First-principles data

According to PBEsol, Mn2NiPdAl4 (Pmmm) has a cell parameter a of 2.817 Å, a unit-cell edge length b of 6.404 Å, a lattice constant c of 11.31 Å, a volumetric mass density of 6.235 g cm⁻³, an average nearest-neighbor distance of 2.530 Å and a shortest Mn–neighbor distance in the first coordination shell of 2.544 Å.